DFT results

CuPt5 (space group #123), (110) facet, 3.9 Å film | PET-OMat-S (machine-learned potential) | surface energy: 1.82 J/m²
AuNbTi (space group #129), (001) facet, 9.2 Å film | r²SCAN | computed band gap: 0.00 eV
Sr2ZnSb2 (space group Cmc21), In substituting for Zn, 1 in 6 | r²SCAN | lattice constant a: 4.743 Å | lattice constant b: 17.52 Å | lattice constant c: 7.902 Å | mean distance from the doped site to its 4 nearest neighbours: 2.956 Å | change in volume per atom: 1.422 %
Sc2SbBi (space group R-3m), neutral Bi-on-Sb antisite, 28-atom cell | r²SCAN | mean outward shift of the defect site's first shell of neighbours: 0.039 Å | largest shift of a host atom: 0.040 Å